SnSi₃C₄ (space group P-43m); PBEsol; elastic modulus C44: 189.8 GPa; Hill-averaged Poisson ratio: 0.188; empirically estimated Vickers hardness: 22.33 GPa; polycrystalline longitudinal sound velocity: 9.320 km s⁻¹; polycrystalline transverse sound velocity: 5.777 km s⁻¹; Debye temperature from elastic constants: 834.0 K
PbTiCSn (space group Pmm2); PBE+D3(BJ); minimum optical phonon frequency ω_min at the Γ point (imaginary modes negative): -37.33 cm⁻¹